DFT results

Within r²SCAN, C$_5$Sn$_2$Ti$_6$ [P$\bar{3}$m1] is found to have a net magnetic moment μ of 0.00 μB/atom.
Ni$_{10}$O$_9$ [R$\bar{3}$m] was studied in r²SCAN, where its net magnetic moment μ equals 0.00 μB/atom.
Au$_2$Ta$_9$ [R$\bar{3}$m] was studied in r²SCAN, where its V/N equals 17.8 Å^3/atom.
Na2C2O4 [P21/c] was studied in derived from HSE06, and from the study of self-trapping (r2SCAN+rVV10, with the carrier's self-interaction removed), with any spin-orbit correction, where its calculated energy gap, corrected for any spin-orbit coupling, minus the depth of the self-trapped hole (STH) state measured from the VBM equals 1.72 eV.